crystal & case & functional & remark & (+3/+2) charge transition level above the VBM of amorphous Al$_{2}$O$_{3}$ [eV] \\
\hline
an O vacancy with added S near the interface of amorphous Al2O3 on amorphous SiO2 & 0.6 Å into the amorphous Al2O3 from interface 1 & DFT-r2SCAN & one site in one model; one charge is only metastable; the glass itself may hold the carrier; includes a wider rearrangement of the stack; its depth differs with its charge; the same calculation in HSE06 missed its lab check & -0.27 \\